DFT results

## SiCO4 [No. 20], at 5 GPa
DFT-PBE results
cell volume per atom: 10 Å³/atom